DFT results

LAK on r2SCAN geometries gives a Ga atom (neighbours O at 1.85, 1.87 and 1.87 Å; nearest metal Ga at 3.15 Å; 1.87 Å from the defect) with the most spin in its sphere at an O vacancy (charge +1; the missing O was bonded to 1 In, 1 Ga and 1 Zn; nearest metals Ga at 1.9 Å, In at 2.1 Å, Zn at 2.2 Å, Ga at 3.6 Å and Ga at 3.7 Å) in non-crystalline InGaZnO4 formed by cooling at 3 kelvin per picosecond (remark: a learned potential made the glass; this form is never the stable one in HSE06) a net s spin on the atom (in its PAW sphere) of 0.128 electrons, a net p spin on the atom (in its PAW sphere) of 0.108 electrons and a net d spin on the atom (in its PAW sphere) of 0.001 electrons.